Computed values

Crystal	Symmetry	System	Method	Remark	Formation energy [eV/atom]
orthorhombic Fe<sub>2</sub>PtAu<sub>3</sub>Ir<sub>2</sub>	Pmmm	-	r²SCAN	-	0.11
C₁₂H₈AuN₅O₃	C2, monoclinic	-	r2SCAN+D3(BJ)	doubtful: it includes the strain energy of another functional's geometry	0.00
monoclinic In<sub>4</sub>P<sub>2</sub>BiSb	Pm	ordering with Pm symmetry, 83% of pairs unlike	LAK	doubtful: it includes the strain energy of another functional's geometry	-0.26
tetragonal Mn<sub>2</sub>RuZnC	P4/mmm	-	vdW-DF2	not the ground state; doubtful	0.02